* near-interfacial V_O in model 2 of an amorphous SiO2/InGaZnO4 bilayer, both layers amorphous, 1.8 Å into the amorphous SiO2 from interface 2, total charge 0, reaction: the O vacancy + H2 → 2 H on its cations: HISS (remark: one path at one site in one model; may include a change elsewhere in the stack; not checked against measurements) energy of the initial state relative to the neutral site alone and H2 in the gas 0.07 eV, energy of the transition state relative to the neutral site alone and H2 in the gas 1.91 eV, energy of the final state relative to the neutral site alone and H2 in the gas -0.37 eV
* host Zn-O bond close to the interface of an amorphous HfO2 film on amorphous In3GaZn2O8, 0.9 Å into the amorphous HfO2 from interface 1, total charge 0, reaction: Zn-O + H2 → Zn-H + H-O: HISS (remark: one path at one site in one model; the bonds that change differ from those named; not checked against measurements) energy of the initial state relative to the neutral site alone and H2 in the gas 0.40 eV, energy of the transition state relative to the neutral site alone and H2 in the gas 1.65 eV, energy of the final state relative to the neutral site alone and H2 in the gas 0.44 eV
* regular Si-Si bond near the interface of SiO2 on relaxed Si0.25Ge0.75(001), 0.7 Å into the Si0.25Ge0.75 from interface 2, total charge 0, reaction: Si-Si + H2 → Si-H + H-Si: r2SCAN+rVV10 (remark: one path at one site in one model; not checked against measurements) energy of the initial state relative to the neutral site alone and H2 in the gas 1.30 eV, energy of the final state relative to the neutral site alone and H2 in the gas 0.92 eV
* regular Si-O bond near the interface of SiO2 on the polar faces of 4H-SiC, 1.7 Å into the amorphous SiO2 from interface 1, the Si face, (0001), of 4H-SiC against SiO2, total charge 0, reaction: Si-O + H2 → Si-H + H-O: HISS (remark: one path at one site in one model; not checked against measurements) energy of the initial state relative to the neutral site alone and H2 in the gas 0.64 eV, energy of the transition state relative to the neutral site alone and H2 in the gas 3.88 eV, energy of the final state relative to the neutral site alone and H2 in the gas 2.54 eV
* regular Ga-O bond near the interface of amorphous Al2O3 on β-Ga2O3(-201), 1.8 Å into the β-Ga2O3 from interface 1, total charge 0, reaction: Ga-O + H2 → Ga-H + H-O: HSE06 hybrid DFT (remark: one path at one site in one model; the reactants have a lower arrangement; not checked against measurements) energy of the initial state relative to the neutral site alone and H2 in the gas 2.20 eV
* regular Ge-Ge bond near the Ge(001)/GeO2 interface (nitrided GeO2), 1.1 Å into the Ge from interface 2, total charge 0, reaction: Ge-Ge + H2 → Ge-H + H-Ge: r2SCAN meta-GGA (remark: one path at one site in one model; not checked against measurements) energy of the initial state relative to the neutral site alone and H2 in the gas 0.27 eV, energy of the transition state relative to the neutral site alone and H2 in the gas 2.83 eV, energy of the final state relative to the neutral site alone and H2 in the gas 1.08 eV
* O vacancy near the amorphous Al2O3/amorphous SiO2 interface, 6.1 Å into the amorphous SiO2 from interface 1, total charge 0, reaction: among the atoms of Si-Si + H2, a step that breaks H-H and forms Si-H and Si-H: r2SCAN meta-GGA (remark: one path at one site in one model; may include a change elsewhere in the stack; not checked against measurements) energy of the initial state relative to the neutral site alone and H2 in the gas -0.04 eV, energy of the final state relative to the neutral site alone and H2 in the gas -2.99 eV
* V_O near the SiO2/Si(001) interface, 0.0 Å into the Si from interface 1, total charge 0, reaction: Si-Si + H2 → Si-H + H-Si: RPBE (remark: one path at one site in one model; the reactants have a lower arrangement; not checked against measurements) energy of the initial state relative to the neutral site alone and H2 in the gas 1.13 eV
* an O vacancy near the interface of amorphous HfO2 on amorphous InGa3Zn2O8, 0.7 Å into the amorphous InGa3Zn2O8 from interface 1, total charge 0, reaction: the O vacancy + H2 → 2 H on its cations: HSE06 hybrid DFT (remark: one path at one site in one model; an end point may not be fully relaxed; may include a change elsewhere in the stack; not checked against measurements) energy of the initial state relative to the neutral site alone and H2 in the gas 0.38 eV, energy of the transition state relative to the neutral site alone and H2 in the gas 1.81 eV
* host Zn-O bond close to the interface of an amorphous Al2O3 film on amorphous InGa3Zn2O8, 0.5 Å into the amorphous InGa3Zn2O8 from interface 2, total charge 0, reaction: Zn-O + H2 → Zn-H + H-O: r2SCAN meta-GGA (remark: one path at one site in one model; the H2 is bound to the site; the start is hardly a minimum; not checked against measurements) energy of the initial state relative to the neutral site alone and H2 in the gas 1.15 eV
* O vacancy near the amorphous HfO2/amorphous SiO2 interface, 1.5 Å into the amorphous SiO2 from interface 1, total charge 0, reaction: the O vacancy + H2 → 2 H on its cations: r2SCAN+rVV10 (remark: one path at one site in one model; the H2 is bound to the site; not checked against measurements) energy of the initial state relative to the neutral site alone and H2 in the gas -0.07 eV, energy of the transition state relative to the neutral site alone and H2 in the gas 0.06 eV, energy of the final state relative to the neutral site alone and H2 in the gas -0.75 eV
* host Al-O bond close to the interface of an amorphous Al2O3 film on amorphous InGaZn4O7, 1.3 Å into the amorphous Al2O3 from interface 2, total charge 0, reaction: Al-O + H2 → Al-H + H-O: HISS (remark: one path at one site in one model; not checked against measurements) energy of the initial state relative to the neutral site alone and H2 in the gas 0.47 eV, energy of the final state relative to the neutral site alone and H2 in the gas 2.49 eV